First-principles data

## Li4MgPd4Cu (Cmmm), (010) slab, sites: 2
the study of adsorption in the RPA (on RPBE's orbitals and structures) results
E(top) − E(best other site) for H in the RPA: -0.21 eV
RPA energy of atop CO relative to its most stable non-atop site: 0.12 eV

## NbRh3Ga2 (P4/nmm), (001) slab, sites: 2
the study of adsorption in the RPA (on RPBE's orbitals and structures) results
E(top) − E(best other site) for H in the RPA: 0.14 eV